* alpha-UOF4, neutral missing oxygen atom, supercell of 36 atoms: PBEsol+SOC (remark: doubtful: the moment doesn't fit the electron count, so bands are partly filled on this k-mesh) cell spin magnetic moment 1.262 Bohr magnetons, maximum site-projected spin moment 0.656 Bohr magnetons, maximum absolute site-resolved orbital moment m_orb 0.788 Bohr magnetons
* Co4CuAl5 (110) in #123, 8.0 Å thick film: hybrid DFT (HSE06) electronic DOS in a window of about ±0.2 eV centered on the Fermi energy 0.277 states/eV per atom
* BaCaNi4Ge2 (11-20) in #187, 6.1 Å thick film: hybrid DFT (HSE06) (remark: doubtful: it includes the strain energy of another functional's geometry) specific surface energy 1.13 J/m²
* GaAl3P2As2 in #156, neutral aluminum-on-phosphorus antisite defect (next to 4 Al), supercell of 32 atoms: DFT (r2SCAN) mean radial displacement of the defect's first coordination shell (positive outward) 0.160 angstrom, displacement d_max of the most displaced host atom 0.185 angstrom
* Co2PdNi (11-20) in #187, 5.1 Å thick film: hybrid DFT (HSE06) (remark: doubtful: the cells may be in different spin or electronic states, so their differences needn't come from the stated change) electronic DOS in a window of about ±0.2 eV centered on the Fermi energy 0.167 states/eV per atom, electron spin polarization in an energy window around E_F 68.24 %, maximum site-projected spin moment 2.267 Bohr magnetons
* Na2SVO4F3 in #2, neutral missing vanadium atom (site 1 of 2), supercell of 44 atoms: DFT (PBEsol) cell spin magnetic moment 3 Bohr magnetons, maximum site-projected spin moment 0.885 Bohr magnetons
* Pd12In3Sb in P4/mmm, neutral H interstitial, 32-atom cell: DFT (PBEsol) electronic DOS in a window of about ±0.4 eV centered on the Fermi energy 0.575 states/eV per atom
* Mo2ReSnS8 in Imm2, W substituting for Mo, 1 in 4: BEEF-vdW electronic DOS in a window of about ±0.4 eV centered on the Fermi energy 0.111 states/eV per atom
* Cr4InGeC2 in #187, neutral native indium interstitial, pure-element reservoirs, 32-atom supercell: DFT (PBEsol) energy of formation 7.15 eV
* Cd5Pb3Sn2Se4Te6 in #5: DFT (r2SCAN) atomic volume 29.3 A^3/atom
* SrPd12 in #71, neutral missing palladium atom (site 1 of 3), supercell of 26 atoms: DFT (r2SCAN) electronic DOS in a window of about ±0.4 eV centered on the Fermi energy 1.351 states/eV per atom
* Ti2Co in #139: DFT (r2SCAN) total magnetic moment per atom 0.18 μB per atom